Calculated properties

* WRaS4 (space group I-4, No. 82): HSE06 hybrid DFT calculated Eg^dir 2.86 eV
* Th2N2S (space group P-3m1): HSE06 hybrid DFT calculated Eg^dir 2.60 eV
* chalcopyrite BeSiP2: HSE06 hybrid DFT calculated Eg^dir 1.85 eV
* Cs3As2Cl9 (space group P-3m1, No. 164): r2SCAN+rVV10 calculated Eg^dir 2.65 eV
* TiCa2S4 (space group Cmmm, No. 65): r2SCAN meta-GGA calculated Eg^dir 1.00 eV
* beta-PbO2: HSE06+D3 calculated Eg^dir 0.49 eV, density ρ 9.76 g cm⁻³, decomposition energy (negative if stable) -31 meV per atom [measured: density = 9.375 g/cm³ (plattnerite, given as specific gravity)]
* PtPb7I16 (space group C2/m, No. 12): HSE06 hybrid DFT calculated Eg^dir 1.84 eV
* ZrMo2O8 (space group P-3m1): HSE06 hybrid DFT calculated Eg^dir 4.69 eV